compound, symmetry, functional, ⟨q_Bader⟩(K) [e], ⟨q_Bader⟩(Lu) [e], ⟨q_Bader⟩(F) [e]
KLu3F10, P63mc, r2SCAN, 0.92, 2.38, -0.81